DFT results

| Crystal | Symmetry | Theory | Average volume per atom [Å3/atom] |
|---|---|---|---|
| Ge1 Mg2 P4 Si1 | I-4 | DFT (r2SCAN) | 21.4 |